compound & space group & system & functional & surface formation energy [J/m²] \\
\hline
Hf3Si3Zn & C2/m & (100)-oriented surface & DFT (r2SCAN) & 1.7 \\
As4Cd2SiSn & I-4 & (110)-oriented surface & r2SCAN+rVV10 & 0.7 \\